Calculated properties

- MgZnHf2O6 (R3): r2SCAN+rVV10 mean electron effective mass 0.44 m_e
- KScSn2O6 (Amm2): HSE06 theoretical band gap 2.5 eV
- PdNi6 (R-3): MACE-MPA-0 (machine-learned potential) formation energy 0.0 eV/atom
- AgCuO (Cmme): PBEsol volume 15 Å³/atom
- SnGe (Imm2), +2.4% uniaxial deformation along [010]: GFN1-xTB (tight binding) volume 29 Å³/atom
- Cd3ZnSe4 (Pm): Stillinger-Weber (force field) volume 26 Å³/atom
- Y2Sc2AlInN6 (P2/m): PBEsol (remark: doubtful) hole mass (harmonic mean over directions) 0.468 m_e
- SrY (Cmmm): PBEsol+U (remark: doubtful) density of states within about 0.4 eV of the Fermi level 1.661 states/eV per atom
- type-VIII clathrate Si, at 0.5 GPa: PBE theoretical band gap 1.3 eV; vs observed: Si (cubic, Fd-3m) at ambient pressure: band gap 1.11 eV
- ScLaAl2O6 (P-3m1): r2SCAN lowest optical phonon at the zone centre (negative if imaginary) 109.8 cm⁻¹
- NiRhF5 (Cmcm): PBE+U formation energy -1.9 eV/atom
- NbSiC2 (P3m1), fixed TiSiC2 cell: PBE density of states within about 0.2 eV of the Fermi level 0.319 states/eV per atom